DFT results

We ran HSE06 hybrid DFT on the V_N–Al_Si complex in sinoite (Si2N2O) (lowest formation energy configuration for each q) (remark: not checked against measurements) and found that its V_rel (q = -1, EF = VBM) is 5.3 Å3 and its relaxation volume in charge state -1 with the Fermi level at the conduction band minimum is -4.0 Å3. When Si on Al's site next to Zn on Al's site in α-Al2O3 (R-3c) (in its lowest form at each charge) is calculated with DD-r²SCAN (remark: not checked against measurements), the V_rel (q = +1, EF = VBM) is 1.3 Å3 and the relaxation volume in charge state +1 with the Fermi level at the conduction band minimum is 9.3 Å3. We ran r2SCAN meta-GGA on the H_i–Y_Hf complex in HfO2 (Pca21) (lowest formation energy configuration for each q) (remark: not checked against measurements) and found that its V_rel (q = +1, EF = VBM) is 8.8 Å3 and its relaxation volume in charge state +1 with the Fermi level at the conduction band minimum is 10.5 Å3. When the V_O–S_O complex in rutile SnO2 (in the lowest-energy configuration along its migration path) is calculated with r2SCAN meta-GGA (remark: a rival form or path lies close; not checked against measurements), the V_rel (q = +2, EF = VBM) is 11.8 Å3 and the relaxation volume in charge state +2 with the Fermi level at the conduction band minimum is 28.9 Å3. We ran HSE06 hybrid DFT on the O_i–Zr_Si complex in α-quartz SiO2 (lowest formation energy configuration for each q) (remark: not checked against measurements) and found that its defect relaxation volume for q = 0 is 30.7 Å3, its strain derivative of the formation energy in charge state 0 under tensile biaxial strain in the (001) plane is -95 meV/%, its minimum ∂E_form/∂ε over orientations, uniaxial tension along [100] with lateral relaxation, charge state 0 is -65 meV/% and its dE_f/dε for uniaxial stress ∥ [100] (ε > 0 in tension, q = 0, max. over orientations) is -22 meV/%. We ran r2SCAN meta-GGA on the Ge_Ga–F_N complex in wurtzite GaN (lowest formation energy configuration for each q) (remark: the pair may not be bound; not checked against measurements) and found that its V_rel (q = +3, EF = VBM) is 9.2 Å3, its relaxation volume in charge state +3 with the Fermi level at the conduction band minimum is 26.3 Å3, its slope of defect formation energy vs. (001) biaxial tensile strain, charge state +3, Fermi level at VBM is -271 meV/%, its lowest slope of formation energy vs. tensile strain among defect orientations, uniaxial stress along [100], charge +3, Fermi level at the valence band maximum is -94 meV/% and its upper limit over orientations of the formation energy vs. tensile strain slope, uniaxial stress along [100], charge +3, Fermi energy at the valence band edge is -87 meV/%.